Simulation summary

Formula & Symmetry & System & Theory & Remark & Result & measured \\
\hline
3C-SiC & F-43m & - & SevenNet-0 (machine-learned potential) & - & E$_{form}$ -0.28 eV atom⁻¹ & formation enthalpy = -65.3 kJ/mol, or -0.338 eV/atom (cubic, beta, 298.15 K) \\
AlGaNP & Pmc2$_1$, #26 & +0.75% biaxial strain in the (001) plane & RPBE+D3 & - & ΔE vs. the undeformed cell 1.333 meV/atom; mean biaxial stress (tension positive) 1.842 GPa & - \\
MnInAl & Fmmm & -2.4% biaxial strain in the (010) plane & DFT-PBEsol & - & largest In–ligand distance in the first coordination shell 3.198 Å; strain component in the direction normal to (010) 0.742 % & - \\
CdSb$_2$Sn & R3m, #160 & -4.5% biaxial strain in the (0001) plane & revTPSS & - & electronic density of states near the Fermi level (within about 0.2 eV) 0.238 states/eV per atom; avg. Fermi velocity v$_F$ 5.690 10⁵ m/s & - \\
Al$_2$AsGaP$_2$ & Imm2, #44 & +3% shear strain between [001] and [100] & DFT-PBE & - & lowest optical phonon frequency at Γ (imaginary shown as negative) 100.7 1/cm & - \\
Hf$_4$Hg$_3$O$_{12}$Sn & Im$\bar{3}$, #204 & - & MACE-MPA-0 (machine-learned potential) & without LO-TO splitting & highest Γ-point phonon frequency 712 1/cm & - \\
AsGa$_3$O$_{12}$P$_2$ & C2, #5 & - & DFT-PBEsol & - & volume per atom 13.3 Å3/atom & - \\
strontium nitride chloride & R$\bar{3}$m, #166 & +1% biaxial strain in the (0001) plane & DFT-PBE & - & calculated bandgap 1.87 eV & - \\